First-principles data

An O atom (of a hydroxyl; neighbours Ga at 1.96 Å (which has 5 O), Ga at 2.20 Å (6 O), In at 2.34 Å (4 O); H at 0.970 Å; 0.97 Å from the defect) at interstitial H (charge -1; as a hydroxyl; nearest metals Ga at 2.3 Å, Ga at 2.7 Å, Ga at 2.7 Å, Ga at 2.7 Å and In at 2.8 Å) in amorphous indium-gallium oxide (1:5 In:Ga) was studied in LAK on r²SCAN geometries (remark: such values missed their lab check; a learned potential made the glass; metals trap two of the electrons, and in HSE06 such forms are almost never as stable as charge +1; includes a lasting rearrangement of the glass; the sign means little, as η is near 1), where its nuclear quadrupole coupling constant C_Q of ¹⁷O equals -6.19 MHz and its η (EFG) equals 0.82.

Within r2SCAN, an O atom (bonded to 3 In at 2.09 to 2.23 Å) in amorphous indium-gallium oxide (3:1 In:Ga) (defect-free, quenched sample 5) (remark: such values missed their lab check; a learned potential made the glass) is found to have a nuclear quadrupole coupling constant C_Q of ¹⁷O of 1.78 MHz and a η (EFG) of 0.70.

An O atom (bonded to 2 Ga and 2 Zn; 3.48 Å from the defect) at an O vacancy (charge +2; the missing O was bonded to 1 Ga and 2 Zn; nearest metals Ga at 1.8 Å, Zn at 2.1 Å, Zn at 2.5 Å, Zn at 3.2 Å and Zn at 3.6 Å) in amorphous gallium-zinc oxide (1:5 Ga:Zn) was studied in r2SCAN (remark: such values missed their lab check; a learned potential made the glass), where its nuclear quadrupole coupling constant C_Q of ¹⁷O equals 2.44 MHz and its η (EFG) equals 0.22.

An O atom (neighbours Ga at 1.90 Å (which has 4 O), In at 2.15 Å (5 O), In at 2.32 Å (6 O), In at 2.32 Å (6 O); 2.04 Å from the defect) at an O vacancy (charge +2; the missing O was bonded to 2 In and 1 Ga; nearest metals Ga at 1.8 Å, In at 2.0 Å, In at 2.5 Å, In at 3.4 Å and Zn at 3.5 Å) in amorphous phase of In-Ga-Zn-O with 3:1:1 cation stoichiometry was studied in LAK on r²SCAN geometries (remark: such values missed their lab check; a learned potential made the glass; includes a lasting rearrangement of the glass), where its nuclear quadrupole coupling constant C_Q of ¹⁷O equals -2.66 MHz and its η (EFG) equals 0.36.

Within LAK on r²SCAN geometries, an O atom (bonded to 1 In, 1 Ga and 2 Zn; 2.82 Å from the defect) at an O vacancy with one H 3.6 Å away (charge -1; as H on metal; the missing O was bonded to 2 In, 1 Ga and 1 Zn; the metals nearest to the vacant site are Zn at 1.8 Å, In at 1.8 Å, Zn at 2.5 Å, In at 2.7 Å and In at 3.5 Å) in amorphous In-Ga-Zn oxide (In:Ga:Zn = 4:1:1) (remark: such values missed their lab check; a learned potential made the glass; it may ionize in a larger cell; metals trap two of the electrons, and in HSE06 such forms are almost never as stable as charge +1) is found to have a nuclear quadrupole coupling constant C_Q of ¹⁷O of 3.38 MHz.

Within LAK on r²SCAN geometries, an O atom (bonded to 4 In; 2.70 Å from the defect) (the lower in coupling of 2 such) at an O vacancy holding one H (charge -1; as H on metal; the missing O was bonded to 4 In; nearest metals In at 1.8 Å, In at 1.9 Å, In at 2.1 Å, In at 2.8 Å and Ga at 3.7 Å) in amorphous phase of In-Ga-Zn-O with 5:1:3 cation stoichiometry (remark: such values missed their lab check; a learned potential made the glass; it may ionize in a larger cell; metals trap two of the electrons, and in HSE06 such forms are almost never as stable as charge +1) is found to have a nuclear quadrupole coupling constant C_Q of ¹⁷O of -3.45 MHz.

Within HSE06 on r²SCAN geometries, an O atom (bonded to 2 In and 1 Ga; 3.31 Å from the defect) at interstitial H (charge -1; as H on metal; nearest metals In at 1.9 Å, In at 2.0 Å, In at 2.3 Å, Ga at 3.2 Å and In at 3.3 Å) in amorphous indium-gallium oxide (2:1 In:Ga) (remark: such values missed their lab check; a learned potential made the glass; usually not the lowest form at this charge) is found to have a nuclear quadrupole coupling constant C_Q of ¹⁷O of 4.54 MHz.

Within HSE06 on r²SCAN geometries, an O atom (bonded to 1 In, 1 Ga and 2 Zn; 2.51 Å from the defect) at an O vacancy (charge 0; the missing O was bonded to 2 Ga and 2 Zn; nearest metals Ga at 1.5 Å, Ga at 1.6 Å, Zn at 2.5 Å, Zn at 2.8 Å and Zn at 3.3 Å) in amorphous phase of In-Ga-Zn-O with 1:1:4 cation stoichiometry (remark: such values missed their lab check; a learned potential made the glass; includes a lasting rearrangement of the glass; the sign means little, as η is near 1) is found to have a nuclear quadrupole coupling constant C_Q of ¹⁷O of 1.95 MHz.

An O atom (of a hydroxyl; neighbours Zn at 2.01 Å (which has 4 O), Zn at 2.06 Å (4 O), In at 2.17 Å (5 O); H at 0.999 Å; 1.0 Å from the defect) at an O vacancy holding two H (charge +2; as one H on metal and a hydroxyl; the missing O was bonded to 4 Zn; nearest metals Zn at 1.9 Å, Zn at 2.0 Å, Zn at 2.2 Å, Zn at 2.4 Å and Zn at 2.7 Å) in amorphous indium-zinc oxide (1:5 In:Zn) was studied in HSE06 on r²SCAN geometries (remark: such values missed their lab check; a learned potential made the glass), where its nuclear quadrupole coupling constant C_Q of ¹⁷O equals -4.89 MHz and its η (EFG) equals 0.46.

An O atom (bonded to 1 Ga and 2 Zn; 3.99 Å from the defect) at an O vacancy holding two H (charge 0; as two H on metals; the missing O was bonded to 1 Ga and 3 Zn; nearest metals Ga at 1.6 Å, Zn at 2.1 Å, Zn at 2.2 Å, Zn at 2.7 Å and Zn at 3.4 Å) in amorphous phase of In-Ga-Zn-O with 1:3:6 cation stoichiometry was studied in HSE06 on r²SCAN geometries (remark: such values missed their lab check; a learned potential made the glass), where its nuclear quadrupole coupling constant C_Q of ¹⁷O equals 5.92 MHz.

Within HSE06 on r²SCAN geometries, an O atom (bonded to 1 In and 2 Ga; 3.44 Å from the defect) at interstitial H (charge -1; as a hydroxyl; nearest metals Ga at 2.4 Å, In at 2.7 Å, Ga at 3.0 Å, Ga at 3.3 Å and Ga at 3.4 Å) in amorphous phase of In-Ga-Zn-O with 1:4:1 cation stoichiometry (remark: such values missed their lab check; a learned potential made the glass; metals trap two of the electrons, and in HSE06 such forms are almost never as stable as charge +1; includes a lasting rearrangement of the glass) is found to have a nuclear quadrupole coupling constant C_Q of ¹⁷O of 6.86 MHz.

An O atom (bonded to 3 In; 3.44 Å from the defect) at an O vacancy (charge 0; the missing O was bonded to 4 In; nearest metals In at 1.8 Å, In at 2.0 Å, In at 2.4 Å, In at 2.7 Å and In at 3.9 Å) in amorphous phase of In-Ga-Zn-O with 10:1:1 cation stoichiometry was studied in r2SCAN (remark: such values missed their lab check; a learned potential made the glass), where its nuclear quadrupole coupling constant C_Q of ¹⁷O equals 3.84 MHz and its η (EFG) equals 0.37.

Within HSE06 on r²SCAN geometries, an O atom (bonded to 3 Ga; 3.69 Å from the defect) (the higher in coupling of 2 such) at interstitial H (charge -1; as H on metal; nearest metals Ga at 1.5 Å, Ga at 2.6 Å, Ga at 3.4 Å, Ga at 3.4 Å and Ga at 3.5 Å) in amorphous Ga2O3 (remark: such values missed their lab check; a learned potential made the glass; usually not the lowest form at this charge) is found to have a nuclear quadrupole coupling constant C_Q of ¹⁷O of 6.54 MHz.

An O atom (bonded to 1 In, 1 Ga and 1 Zn; 2.71 Å from the defect) at interstitial H (charge +1; as a hydroxyl; nearest metals Zn at 2.3 Å, Ga at 2.5 Å, Zn at 2.5 Å, In at 2.7 Å and Ga at 2.9 Å) in amorphous phase of In-Ga-Zn-O with 2:1:2 cation stoichiometry was studied in HSE06 on r²SCAN geometries (remark: such values missed their lab check; a learned potential made the glass), where its nuclear quadrupole coupling constant C_Q of ¹⁷O equals 4.89 MHz.

An O atom (bonded to 1 In and 2 Ga; 2.51 Å from the defect) at interstitial H (charge -1; as H on metal; nearest metals Ga at 1.8 Å, In at 2.1 Å, In at 2.4 Å, In at 3.3 Å and Ga at 3.5 Å) in amorphous In-Ga oxide (In:Ga = 1:2) was studied in LAK on r²SCAN geometries (remark: such values missed their lab check; a learned potential made the glass; usually not the lowest form at this charge; includes a lasting rearrangement of the glass), where its nuclear quadrupole coupling constant C_Q of ¹⁷O equals 5.01 MHz.

An O atom (bonded to 2 Ga and 1 Zn; 3.70 Å from the defect) at interstitial H (charge -1; as a hydroxyl; nearest metals Ga at 2.3 Å, Zn at 2.5 Å, Ga at 2.5 Å, Ga at 2.8 Å and Zn at 3.0 Å) in amorphous phase of In-Ga-Zn-O with 1:1:2 cation stoichiometry was studied in r2SCAN (remark: such values missed their lab check; a learned potential made the glass; metals trap two of the electrons, and in HSE06 such forms are almost never as stable as charge +1; includes a lasting rearrangement of the glass), where its nuclear quadrupole coupling constant C_Q of ¹⁷O equals 5.19 MHz and its η (EFG) equals 0.40.

Within r2SCAN, an O atom (bonded to 1 In and 3 Zn; 2.53 Å from the defect) at an O vacancy (charge 0; the missing O was bonded to 2 In and 2 Zn; nearest metals Zn at 1.4 Å, In at 1.8 Å, Zn at 1.9 Å, In at 2.5 Å and In at 3.5 Å) in amorphous phase of In-Ga-Zn-O with 2:1:3 cation stoichiometry (remark: such values missed their lab check; a learned potential made the glass) is found to have a nuclear quadrupole coupling constant C_Q of ¹⁷O of -1.33 MHz and a η (EFG) of 0.61.

Within LAK on r²SCAN geometries, an O atom (bonded to 3 In; 3.83 Å from the defect) at an O vacancy (charge +2; the missing O was bonded to 4 In; nearest metals In at 2.2 Å, In at 2.6 Å, In at 2.7 Å, In at 2.8 Å and In at 3.6 Å) in a-In₂O₃ (remark: such values missed their lab check; a learned potential made the glass; includes a lasting rearrangement of the glass) is found to have a nuclear quadrupole coupling constant C_Q of ¹⁷O of 4.95 MHz.

Within HSE06 on r²SCAN geometries, an O atom (bonded to 2 In and 2 Ga; 3.99 Å from the defect) at an O vacancy holding one H (charge -1; as H on metal; the missing O was bonded to 2 In and 2 Ga; nearest metals Ga at 1.7 Å, Ga at 1.9 Å, In at 2.9 Å, In at 3.4 Å and In at 3.4 Å) in amorphous phase of In-Ga-Zn-O with 3:2:1 cation stoichiometry (remark: such values missed their lab check; a learned potential made the glass; it may ionize in a larger cell; metals trap two of the electrons, and in HSE06 such forms are almost never as stable as charge +1; includes a lasting rearrangement of the glass) is found to have a nuclear quadrupole coupling constant C_Q of ¹⁷O of -3.55 MHz.

Within LAK on r²SCAN geometries, an O atom (bonded to 2 In and 1 Zn; 3.25 Å from the defect) at an O vacancy holding two H (charge 0; as two H on metals; the missing O was bonded to 3 In and 1 Zn; nearest metals In at 1.7 Å, Zn at 2.3 Å, In at 2.4 Å, In at 2.7 Å and In at 3.6 Å) in amorphous indium-zinc oxide (1:3 In:Zn) (remark: such values missed their lab check; a learned potential made the glass) is found to have a nuclear quadrupole coupling constant C_Q of ¹⁷O of 4.46 MHz.

An O atom (bonded to 2 Ga and 1 Zn; 3.28 Å from the defect) at an O vacancy holding one H (charge +1; as H on metal; the missing O was bonded to 2 Ga and 1 Zn; nearest metals Ga at 1.6 Å, Zn at 2.6 Å, Ga at 2.7 Å, Ga at 2.9 Å and Ga at 3.1 Å) in amorphous phase of In-Ga-Zn-O with 1:2:1 cation stoichiometry was studied in HSE06 on r²SCAN geometries (remark: such values missed their lab check; a learned potential made the glass), where its nuclear quadrupole coupling constant C_Q of ¹⁷O equals 5.79 MHz.

An O atom (bonded to 1 In and 3 Zn; 3.18 Å from the defect) at an O vacancy holding two H (charge 0; as two H on metals; the missing O was bonded to 2 In and 2 Zn; nearest metals Zn at 1.9 Å, In at 2.4 Å, Zn at 2.6 Å, In at 2.8 Å and Zn at 3.0 Å) in amorphous indium-zinc oxide (1:2 In:Zn) was studied in LAK on r²SCAN geometries (remark: such values missed their lab check; a learned potential made the glass), where its nuclear quadrupole coupling constant C_Q of ¹⁷O equals -2.22 MHz.

Within LAK on r²SCAN geometries, an O atom (bonded to 2 Ga and 1 Zn; 3.06 Å from the defect) at interstitial H (charge -1; as a hydroxyl; nearest metals Ga at 2.5 Å, Zn at 2.5 Å, Ga at 2.5 Å, Ga at 2.7 Å and Ga at 2.8 Å) in amorphous gallium-zinc oxide (2:1 Ga:Zn) (remark: such values missed their lab check; a learned potential made the glass; metals trap two of the electrons) is found to have a nuclear quadrupole coupling constant C_Q of ¹⁷O of 4.94 MHz.

An O atom (bonded to 4 Zn; 3.52 Å from the defect) at an O vacancy (charge +2; the missing O was bonded to 1 In and 3 Zn; nearest metals Zn at 1.9 Å, Zn at 2.3 Å, Zn at 2.4 Å, In at 2.5 Å and In at 3.3 Å) in amorphous indium-zinc oxide (2:1 In:Zn) was studied in HSE06 on r²SCAN geometries (remark: such values missed their lab check; a learned potential made the glass), where its nuclear quadrupole coupling constant C_Q of ¹⁷O equals 2.70 MHz.